First-principles data

[r²SCAN] NNb3Zn3 in Fd-3m, (1 0 0)-oriented surface: γ_surf = 2.46 J/m2